Simulation summary

formula & space group & system & functional & result \\
\hline
trigonal InGa₅P₃As₃ & P3m1 & - & PET-OMat-S (machine-learned potential) & lowest zone-center optical phonon frequency (negative if imaginary) 34.59 1/cm \\
3C-SiC & F-43m & -0.5% biaxial strain in the (111) plane & r²SCAN & lowest zone-center optical phonon frequency (negative if imaginary) 801.8 1/cm \\
cubic Zr-Ir-Ag-Al compound ZrIrAgAl & F-43m & - & SevenNet-l3i5 (machine-learned potential) & lowest zone-center optical phonon frequency (negative if imaginary) 48.67 1/cm \\
tetragonal Li₂PbGeSe₄ & I-42m & - & PET-OMat-S (machine-learned potential) & lowest zone-center optical phonon frequency (negative if imaginary) -25.43 1/cm \\
rhombohedral In₂SeS & R3m & - & r²SCAN & lowest zone-center optical phonon frequency (negative if imaginary) 28.54 1/cm \\
orthorhombic gallium aluminum arsenide GaAl₂As₃ & Imm2 & at 4 GPa & r²SCAN & lowest zone-center optical phonon frequency (negative if imaginary) 84.93 1/cm; orientation-averaged phonon thermal conductivity at room temperature 52.62 W m⁻¹ K⁻¹; orientation-averaged phonon thermal conductivity at room temperature for isotopically pure material 53.31 W m⁻¹ K⁻¹ \\
rhombohedral InGeTe₂ & R-3m & - & r²SCAN & lowest zone-center optical phonon frequency (negative if imaginary) 40.88 1/cm \\
zircon LuVO₄ & - & (001) in-plane biaxial strain of +1.6% & r²SCAN & lowest zone-center optical phonon frequency (negative if imaginary) 104.5 1/cm \\
tetragonal CaWO₄ & - & - & HSE & lowest zone-center optical phonon frequency (negative if imaginary) 84.71 1/cm \\
cubic cesium rubidium vanadium nitride CsRbV₂N₄ & F-43m & - & r²SCAN & lowest zone-center optical phonon frequency (negative if imaginary) 60.68 1/cm \\
orthorhombic calcium platinum germanide CaPtGe & Imm2 & at 3 GPa & GGA-PBEsol & lowest zone-center optical phonon frequency (negative if imaginary) 80.73 1/cm \\
BeMgSn2P4 & I-42m & on the lattice of BeMgSn2As4 & rVV10 & lowest zone-center optical phonon frequency (negative if imaginary) 87.93 1/cm \\